{"compound": "ScVO3", "space_group": "R-3", "system": "(11-20) surface, 10.3 Å film", "method": "HSE06", "conduction band minimum below the vacuum level [eV]": 3.2}
{"compound": "Mg2GeSiO6 (010) surface", "space_group": "P2_1/c, monoclinic", "system": "10.1 Å thin film", "method": "PBEsol", "conduction band minimum below the vacuum level [eV]": 3.7}
{"compound": "Y2CrMnO6 (010) surface", "space_group": "P2_1/c, monoclinic", "system": "11.3 Å thin film", "method": "HSEsol", "remark": "not the ground state", "conduction band minimum below the vacuum level [eV]": 3.5}
{"compound": "MgZnTe2", "system": "(110) film, around 11 angstroms thick, outermost tellurium swapped out for sulfur", "method": "PBEsol", "conduction band minimum below the vacuum level [eV]": 4.0}
{"compound": "LiLuSTe", "space_group": "P3m1", "system": "(11-20) surface, 12.2 Å film", "method": "HISS+SOC", "conduction band minimum below the vacuum level [eV]": 2.7}
{"compound": "K2CdSnS4 (001) surface", "space_group": "I-42m, tetragonal", "system": "10.1 Å thin film", "method": "HSE06", "conduction band minimum below the vacuum level [eV]": 5.3}
{"compound": "Cd4ZnTe5", "space_group": "Cm", "system": "(010) surface, 4.5 Å film", "method": "rev-vdW-DF2", "conduction band minimum below the vacuum level [eV]": 3.4}
{"compound": "CaTaNO2", "space_group": "I4/mcm", "system": "(100) surface, 8.1 Å film", "method": "PBEsol", "conduction band minimum below the vacuum level [eV]": 3.4}